Calculated properties

At the r2SCAN level, yttrium-doped HfO₂, monoclinic P21/c polymorph, 6.25% cation-site substitution, 1.56% of O sites vacant as compensation (epitaxially strained to the (001) plane of the polar phase at +1% biaxial strain, in its own lowest-energy orientation, single Hf₃₀Y₂O₆₃ SQS) (remark: not checked against measurements) shows an energy relative to the polar orthorhombic Pca2_1 film of -44.7 meV per formula unit.